Computed values

Task: estimate the rev-vdW-DF2 result for the band of the N-C stretch of CH2 bonded to C and N (mixed with the C-C stretch of CH3 bonded to C; 2 modes per cell) at the reacting site after the step O-H* + Hf(NEtMe)4 → O-Hf(NEtMe)3* + HNEtMe on amorphous SiO2 with 4.1 OH per nm² (1.5 nm² cell) (remark: such values missed their lab check in r2SCAN+rVV10; one small patch, and a learned potential made the glass; the product may have lower forms).
Answer: harmonic band position averaged over modes with intensities as weights 861 cm-1